formula  case  method  remark  reacting H-Br distance at the transition state [Å]  reacting Mo-O distance at the transition state [Å]  reacting O-H distance at the transition state [Å]  reacting Mo-Br distance at the transition state [Å]
a-Al2O3 (7.2 OH/nm²)  reaction O-H* + MoO2Br2 → O-MoO2Br* + HBr at a full inhibitor layer of acetic acid (bound by AcOH + OH* → C2H3O2* + H2O; 5.4 per nm²), supercell area of 1.11 nm²  r2SCAN+rVV10  one patch of a glass that a learned potential made; the reference layer relaxed to a lower form; the slab has a lower form  1.59  1.96  1.36  3.79
a-SiO2 (4.1 OH/nm²)  reaction O-H* + MoO2Br2 → O-MoO2Br* + HBr at a full inhibitor layer of acetic acid (bound by AcOH + OH* → C2H3O2* + H2O; 3.4 per nm²), supercell area of 1.45 nm²  r2SCAN+rVV10  one patch of a glass that a learned potential made; the slab has a lower form  1.57  2.10  1.43  2.96